| crystal | system | method | remark | result |
|---|---|---|---|---|
| wurtzite-phase Al0.67Sc0.33N(0001) layer between two molybdenum (110) contacts held at the same potential | 8 cation planes thick, ordered alloy with zigzag chains of the rarer cation, bcc Mo strained to fit the film, single domain, with Ga in place of all the outermost cations at its top interface, polarized away from the top interface, at the interface that the polarization points away from | r²SCAN+rVV10 | not checked against measurements; an interface reacted | distance between the film's outermost cation plane and the first electrode plane 2.48 Å; rumpling of the electrode's first atomic plane 0.49 Å; Bader charge per unit area of the electrode half nearer the interface 5.96 e/nm²; average atoms-in-molecules (AIM) charge q(N) of the film's outermost nitrogen -1.52 e; maximum vertical offset Δz of the film's N from its outermost cations (positive toward the electrode) 2.64 Å |
| a shorted capacitor of polar (Pca21) HfO2 (111) between Ru(0001) electrodes | 6 cation planes thick, hcp Ru strained to fit the film, abrupt single-domain model, polarization counted from cubic fluorite, with 1/2 O added for each outermost cation at its top interface, polarized toward the top interface, at the interface that the polarization points away from | r²SCAN+rVV10 | not checked against measurements | distance between the film's outermost cation plane and the first electrode plane 2.91 Å; rumpling of the electrode's first atomic plane 0.15 Å; Bader charge per unit area of the electrode half nearer the interface 1.42 e/nm²; average atoms-in-molecules (AIM) charge q(O) of the film's outermost oxygen -1.24 e; maximum vertical offset Δz of the film's O from its outermost cations (positive toward the electrode) 1.00 Å |
| a shorted capacitor of monoclinic (P21/c) Hf0.5Zr0.5O2 (001) between RuAl(110) electrodes | 8 cation planes thick, ordered alloy, clamped to the polar phase's lattice, twofold axis a along the polar phase's long axis, CsCl-type RuAl strained to fit the film, abrupt single-domain model, at the wider of its two interfaces | r²SCAN+rVV10 | not checked against measurements | distance between the film's outermost cation plane and the first electrode plane 2.64 Å; rumpling of the electrode's first atomic plane 0.41 Å; Bader charge per unit area of the electrode half nearer the interface 1.84 e/nm²; average atoms-in-molecules (AIM) charge q(O) of the film's outermost oxygen -1.37 e; maximum vertical offset Δz of the film's O from its outermost cations (positive toward the electrode) 1.28 Å |